Simulation summary

bare Ru(0001), H2O adsorbed on a full inhibitor layer of methanethiol (bound by MeSH → CH3S* + ½ H2; 6.3 per nm²), 1.57 nm² cell / RPBE//r²SCAN+rVV10 (remark: r2SCAN+rVV10 missed its lab check on layers' densities and losses) / energy of molecular adsorption, with negative values meaning bound -0.02 eV